DFT (r2SCAN) predicts that hexagonal Co1 Er2 Re3 in P6₃/mmc, no. 194 (remark: 4f moments left out) has a net magnetic moment μ of 0.00 μ_B/atom.

r2SCAN+rVV10 predicts that orthorhombic Ga2 S1 Te2 in Imm2, no. 44 has an E_f of -0.50 eV per atom.

DFT (r2SCAN) predicts that tetragonal Ge1 In2 N4 Zn1 in I-42m, no. 121 has an E_f of -0.17 eV per atom.

DFT (r2SCAN) predicts that tetragonal Be1 Co1 Ni4 in P4/mmm, no. 123 has a mass per unit volume of 8.45 g/cm3, a decomposition energy ΔEd (compound minus competing phases) of 26 meV atom⁻¹, a cohesive energy of 4.66 eV per atom and a Fermi-level density of states of 0.73 per eV per atom.

DFT (r2SCAN) gives ZnZrN2 in I41/amd an E_f of -1.05 eV per atom.

r2SCAN+rVV10 gives tetragonal In2 S4 Te1 in I-4, no. 82 a mass per unit volume of 4.38 g/cm3, a decomposition energy ΔEd (compound minus competing phases) of 227 meV atom⁻¹ and a cohesive energy of 3.20 eV per atom.

diffusion Monte Carlo on cohesion (with LDA's fixed nodes) predicts that SiTeS in P21/c has a cohesive energy E_coh from diffusion quantum Monte Carlo of 3.75 eV per atom.

DFT (r2SCAN) gives the (001) surface of YVO3 in Pnma a surface energy γ of 1.64 J/m^2.

PBEsol+DMFT at 600 K with a fixed double counting predicts that tetragonal Al1 Co1 Ni6 in P4/mmm, no. 123 has a minimum of the magnetic-ion character at the VBM and at the CBM (DMFT, 0 if gapless or if the gap is set by a wide band) of 0.00 % and a mean persistent Co moment (DMFT) of 1.31 μB.

DFT (r2SCAN) predicts that tetragonal Al1 Ni6 Sn1 in P4/mmm, no. 123 (remark: the magnetic order is undecided) has a maximum atomic magnetic moment μ_max of 0.52 μB, a magnetic polarization J of 0.00 T, a magnitude of the spin polarisation P at the Fermi energy of 0.00 % and a ferromagnetic stabilization energy relative to the lowest competing magnetic order of -2 meV per magnetic atom.

the RPA on formation and cohesion (on r2SCAN's orbitals) gives Na2SiTeO6 in R3 a RPA cohesive energy of 4.38 eV per atom and a RPA energy of formation ΔEf of -2.04 eV per atom.

DFT (r2SCAN) gives the (010) surface of Pd3Cu5 in Cmmm a surface energy γ of 1.71 J/m^2.

the RPA on formation and cohesion (on r2SCAN's orbitals) predicts that rhombohedral As1 Ca2 I1 in R-3m, no. 166 has a RPA cohesive energy of 3.36 eV per atom and a RPA energy of formation ΔEf of -1.58 eV per atom.

DFT (PBEsol) predicts that Ti2ZnIn in P4/mmm has a net magnetic moment μ of 0.00 μ_B/atom.

diffusion Monte Carlo on cohesion (with LDA's fixed nodes, against r2SCAN+rVV10) gives tetragonal As1 Be1 Li1 in P4/nmm, no. 129 a change in cohesive energy on going from DFT to diffusion QMC of -0.25 eV per atom.

hybrid DFT (HSE06) predicts that hexagonal Ca4 Cl6 O1 in P6₃mc, no. 186 has a calculated smallest direct band-gap energy Eg,dir of 6.78 eV, a mass per unit volume of 2.62 g/cm3 and a decomposition energy ΔEd (compound minus competing phases) of -4 meV atom⁻¹.

hybrid DFT (HSE06) predicts that weberite-type Na₂Te₂O₇ has a calculated smallest direct band-gap energy Eg,dir of 2.71 eV and a calculated fundamental gap including spin–orbit effects of 2.70 eV.

the RPA on formation and cohesion (on r2SCAN's orbitals) gives Heusler Co2MnSb in Fm-3m a RPA cohesive energy of 3.54 eV per atom.

diffusion Monte Carlo on cohesion (with LDA's fixed nodes, against r2SCAN) predicts that triclinic B1 Li3 O8 P2 in P-1, no. 2 has a change in cohesive energy on going from DFT to diffusion QMC of -0.03 eV per atom.

r2SCANh predicts that orthorhombic Ge1 O8 Ti3 in C222, no. 21 has an E_f of -2.95 eV per atom.

PBEsol+DMFT at 600 K with a fixed double counting, paramagnetic gives orthorhombic O4 Sn1 V1 in Cmmm, no. 65 (double counting: fixed, bands: pbesol, kelvin: 600) a band gap of the paramagnetic state from DMFT of 0.41 eV, a largest PM-state long-lived site magnetic moment along one axis calculated with DMFT of 1.02 μB and a largest unscreened (instantaneous) local moment along one axis within DMFT of 1.59 μB.

DFT (r2SCAN) gives monoclinic Ir1 Nb1 O6 Sr2 in C2/m, no. 12 a mass per unit volume of 7.32 g/cm3, a decomposition energy ΔEd (compound minus competing phases) of 4 meV atom⁻¹ and a cohesive energy of 6.04 eV per atom.

DFT (r2SCAN) gives the (140) face of perovskite manganese metagermanate a surface energy γ of 1.03 J/m^2.

DFT (r2SCAN) gives monoclinic B1 Fe1 Si1 in C2/m, no. 12 a modulus of elasticity in shear of 156 GPa and a Young modulus of 376 GPa.